Calculated properties

compound & theory & remark & result & experimental value \\
\hline
Ag (001)/ZnO (11$\bar{2}$0) interface & r²SCAN+rVV10 with HSE06 band edges & - & electron barrier height 0.17 eV & Ag on ZnO: Schottky barrier for electrons 0.8 eV ((000-1) face, chemically cleaned, air-exposed, ideality factor 1.1, C-V) \\
LaCu2 on AlGaSb2(001) & r²SCAN with HSE06 band edges & this method failed its lab check & electron barrier height 0.15 eV; hole barrier height 0.70 eV & - \\
LaPb$_{3}$ (100) [Pm$\bar{3}$m]/Ba$_{2}$ZrO$_{4}$ (001) [I4/mmm] Schottky contact & r²SCAN+rVV10 with HSE06 band edges & this method failed a lab check: a barrier's change between two metals on one substrate & electron barrier height 0.74 eV; hole barrier height 3.87 eV & - \\
Sn (100)/layered boron nitride-structured BN (0001) interface & r²SCAN+rVV10 with HSE06 band edges & - & electron barrier height 2.84 eV & - \\